Simulation summary

amorphous InGaZnO4 (a-InGaZnO4), Ga atom (with a share of the trapped electrons; neighbours O at 1.82, 1.87 and 1.94 Å; nearest metal In at 2.57 Å; 2.69 Å from the defect) at an O vacancy holding one H (charge -1; as H on metal; the missing O was bonded to 1 In, 1 Ga and 2 Zn; nearest metals Zn at 1.9 Å, Zn at 2.1 Å, In at 2.7 Å, Ga at 2.7 Å and Zn at 3.1 Å) / r2SCAN (remark: such values missed their lab check; a learned potential made the glass; metals trap two of the electrons, and in HSE06 such forms are almost never as stable as charge +1; the sign means little, as η is near 1) / C_Q(⁷¹Ga) -20.2 MHz / asymmetry parameter of the nuclear quadrupole interaction 0.91